First-principles data

formula & space group & case & functional & remark & result \\
\hline
monoclinic AgTeSe$_{4}$(010) surface & P2/c, No. 13 & d$_{slab}$ = 7.9 Å & HISS & - & WF 6.13 eV \\
monoclinic In$_{2}$GaP$_{2}$As(010) surface & Cm, No. 8 & d$_{slab}$ = 8.2 Å & HSE03 & doubtful: it includes the strain energy of another functional's geometry & specific surface energy 0.61 J/m² \\